{"formula": "adsorption system of HfCl4 on hydroxylated ZrO2(001) (monoclinic phase), 7.5 bridging OH nm^-2", "case": "molecularly adsorbed at 0.93 per nm²", "xc": "r2SCAN+rVV10", "shortest Cl-Zr bond length between adsorbate and surface [Å]": 2.75, "shortest Hf-O bond length between adsorbate and surface [Å]": 2.05, "closest H···Cl hydrogen-bonding contact, surface O-H as donor [Å]": 2.37, "largest Hf-Cl bond length change upon adsorption [Å]": 0.209}
{"formula": "clean ZrN(100) with adsorbed HCl", "case": "coverage 0.73 per nm², reacted: split into Cl (on Zr) and H (on Zr), 1 Cl-H bond opened", "xc": "rev-vdW-DF2", "remark": "the program warned about an electronic state", "shortest Cl-Zr bond length between adsorbate and surface [Å]": 2.48}